Simulation summary

Compound & Symmetry & Functional & Maximum spin moment within an atomic sphere [Bohr magnetons] \\
\hline
ScFeRhSi2 & I-4m2 & r²SCAN & 1.42 \\